{"formula": "tetragonal ScZrN2", "sg": "P4/mmm", "xc": "r2SCAN+SOC", "remark": "doubtful", "DOS within ~0.4 eV of E_F [states/eV per atom]": 0.227}
{"formula": "monoclinic FeCo4Ni2", "sg": "Cm", "xc": "LDA", "DOS within ~0.4 eV of E_F [states/eV per atom]": 1.355, "near-E_F spin polarization [%]": -37.27, "maximum site-projected spin moment [μ_B]": 2.106}
{"formula": "rhombohedral Mo4C3", "sg": "R3m", "case": "(11-20) face, 4.5 Å thin film", "xc": "PBEsol", "DOS within ~0.2 eV of E_F [states/eV per atom]": 0.652}
{"formula": "orthorhombic Eu2OI2", "sg": "Ibam", "case": "F_O defect, 1-in-6 replacement", "xc": "SOGGA", "remark": "doubtful", "M_tot per cell [μ_B]": 84.67, "maximum site-projected spin moment [μ_B]": 6.673}
{"formula": "rhombohedral Sc4Rh2CuZn", "sg": "R-3m", "xc": "PBEsol", "cell volume per atom [Å³ per atom]": 16.7}
{"formula": "tetragonal Mg2VNi9", "sg": "P4/mmm", "xc": "GAM", "maximum site-projected spin moment [μ_B]": 0.465}
{"formula": "orthorhombic Na2AuCoO4", "sg": "Amm2", "case": "(010) face, 9.0 Å thin film", "xc": "PBEsol", "remark": "not the ground state", "work function Φ [eV]": 3.99}
{"formula": "tetragonal SrCuCrAs2", "sg": "I-4m2", "xc": "HSE06", "remark": "doubtful: it includes the strain energy of another functional's geometry", "enthalpy of formation [eV per atom]": -0.64}
{"formula": "Sc2IrAg", "sg": "Fm-3m", "case": "(110) surface, 9.3 Å film", "xc": "PBEsol", "work function Φ [eV]": 3.80}
{"formula": "Ru4CoIr7", "sg": "C2", "xc": "r2SCAN", "DOS within ~0.4 eV of E_F [states/eV per atom]": 0.939, "E_mix (ref. RuCo2 and RuIr2, both Immm) [meV atom⁻¹]": 1.769}
{"formula": "tetragonal AgCuAsO4", "sg": "I-4", "xc": "HSE06", "remark": "doubtful: it relaxed to a cell whose proportions differ from the given one's by over 8%", "calculated largest E_g near the Fermi energy [eV]": 2.748, "calculated energy separation between the highest filled and lowest empty states [eV]": 2.748, "maximum site-projected spin moment [μ_B]": 0.789}
{"formula": "rhombohedral La8Ge3Se5", "sg": "R-3m", "case": "P_Se defect (site 1 of 3), 1-in-10 replacement", "xc": "PBEsol", "substitutional energy [eV]": 1.03}
{"formula": "cubic ordered Ba4As2Se0.5S0.5", "sg": "F-43m", "xc": "HSE06", "calculated electronic band gap [eV]": 1.61}
{"formula": "orthorhombic Sc6Cu5Zn", "sg": "Cmmm", "case": "(010) face, 13.7 Å thin film", "xc": "r2SCAN+D3(BJ)", "work function Φ [eV]": 3.63}
{"formula": "B-Ta2O5", "case": "Ce_Ta defect, 1-in-12 replacement", "xc": "r2SCAN", "substitutional energy [eV]": 2.16}
{"formula": "monoclinic Rb2AgCl7", "sg": "C2/m", "xc": "MGGAC", "remark": "doubtful", "hole effective mass (harmonic mean over directions) [m_0]": 3.999}